{"compound": "GeSiO4", "space_group": "P21", "system": "(001) surface, 7.0 Å film", "method": "LDA", "remark": "doubtful: it includes the strain energy of another functional's geometry", "γ_surf [J/m^2]": 1.8}
{"compound": "Cd2Hg3Se2Te3", "space_group": "Imm2", "system": "(100) surface, 4.5 Å film", "method": "MACE-MPA-0 (machine-learned potential)", "γ_surf [J/m^2]": 0.1}
{"compound": "rock-salt stannous telluride", "space_group": "Fm-3m", "system": "(001) surface, 16.0 Å film", "method": "LDA", "γ_surf [J/m^2]": 0.3}
{"compound": "rosiaite (lead metaantimonate)", "system": "(11-20) surface, 8.1 Å film", "method": "WC", "remark": "doubtful: it includes the strain energy of another functional's geometry", "γ_surf [J/m^2]": 1.2}
{"compound": "AgP2", "space_group": "P21/c", "system": "(001) surface, 14.2 Å film", "method": "LAK", "remark": "doubtful: it includes the strain energy of another functional's geometry", "γ_surf [J/m^2]": 1.1}
{"compound": "ZrTiN2", "space_group": "P4/mmm", "system": "(110) surface, 8.8 Å film", "method": "PBE", "remark": "doubtful: it includes the strain energy of another functional's geometry", "γ_surf [J/m^2]": 1.2}
{"compound": "WMo2", "space_group": "P-3m1", "system": "(0001) surface, 5.4 Å film", "method": "MACE-MPA-0 (machine-learned potential)", "γ_surf [J/m^2]": 3.2}
{"compound": "WGeSi", "space_group": "I4mm", "system": "(110) surface, 7.0 Å film", "method": "PET-OMat-S (machine-learned potential)", "γ_surf [J/m^2]": 1.7}
{"compound": "Ag2GeS3", "space_group": "Cmc21", "system": "(100) surface, 5.8 Å film", "method": "r2SCAN", "remark": "doubtful: it includes the strain energy of another functional's geometry", "γ_surf [J/m^2]": 0.2}
{"compound": "TiSiC2", "space_group": "P63mc", "system": "(10-10) surface, 14.0 Å film", "method": "PBE", "γ_surf [J/m^2]": 1.9}
{"compound": "In2PSb", "space_group": "R3m", "system": "(11-20) surface, 6.6 Å film", "method": "r2SCAN", "remark": "doubtful: it includes the strain energy of another functional's geometry", "γ_surf [J/m^2]": 0.5}
{"compound": "zircon-type calcium chromate(VI)", "system": "(110) surface, 7.8 Å film", "method": "r²SCAN+rVV10", "remark": "doubtful", "γ_surf [J/m^2]": 0.7}